Computed values

formula & symmetry & case & theory & result \\
\hline
Gd3MnAlS7 & P63 & - & hybrid DFT (HSE06) & calculated energy band gap 2.8 eV \\
Ba2SnRuO6 & Fm-3m & - & DFT (r2SCAN) & absolute value of the spin moment μS at the Ru site (SOC included) 1.10 μ_B \\
tetragonal Ir1 P4 Rh3 Y2 & P-4m2 & 193Ir Mössbauer resonance & DFT (r2SCAN) & δ(Ir) relative to metallic Ir -0.82 mm/s \\
tetragonal Mn1 Ni1 Rh6 & P4/mmm & - & DFT (r2SCAN) & average volume of manganese atoms by Bader partitioning 9.7 Å^3; average volume of nickel atoms by Bader partitioning 10.3 Å^3; average volume of rhodium atoms by Bader partitioning 14.5 Å^3 \\
tetragonal Ge4 Ni15 Zn1 & P4/mmm & - & DFT (r2SCAN) & net magnetization 0.14 T; spin polarization of the density of states at the Fermi level -66 % \\
orthorhombic Ir5 Ni1 & Cmmm & - & DFT (r2SCAN) & absolute value of the spin moment μS at the Ni site (SOC included) 0.57 μ_B; total spin magnetic moment with spin-orbit coupling 1.09 μB per formula unit \\
tetragonal Ag5 Ba1 Ca4 & P4/mmm & - & DFT (r2SCAN) & second-order elastic constant C11 52.9 GPa; second-order elastic constant C12 27.7 GPa; second-order elastic constant C13 27.9 GPa; second-order elastic constant C33 57.2 GPa; second-order elastic constant C44 18.0 GPa; second-order elastic constant C66 16.6 GPa \\
triclinic Fe15 O16 & P1 & - & r2SCAN+U & net magnetization 0.14 T \\
monoclinic Ag1 Cl8 H2 Pt1 & C2/m & - & hybrid DFT (HSE06) & calculated minimum vertical gap between the valence and conduction bands 1.23 eV; calculated band gap with SOC 1.13 eV \\
orthorhombic Pd1 Sc1 & Pnma & - & DFT (r2SCAN) & imaginary part of the interband dielectric function at 0.5 eV 68; imaginary part of the interband dielectric function at 0.75 eV 49; imaginary part of the interband dielectric function at 1 eV 39; imaginary part of the interband dielectric function at 1.25 eV 27; imaginary part of the interband dielectric function at 1.5 eV 18; imaginary part of the interband dielectric function at 2 eV 15 \\
trigonal Ba3 Nb2 O9 Yb1 & P-3m1 & - & DFT (r2SCAN) & ΔEf -3.3 eV/atom \\
orthorhombic As4 Ca3 Cu1 Pt3 & Pmmm & - & DFT (r2SCAN) & ΔEf -0.9 eV/atom \\